DFT results

- Ag4AuZn5 [P4/mmm, No. 123]: r²SCAN mean Bader basin volume (Ag) 17.8 Å³, mean Bader basin volume (Au) 20.1 Å³, mean Bader basin volume (Zn) 12.8 Å³
- Ba2Pd2Al [C2/c, No. 15]: r²SCAN mean Bader basin volume (Ba) 28.4 Å³, mean Bader basin volume (Pd) 30.1 Å³, mean Bader basin volume (Al) 19.0 Å³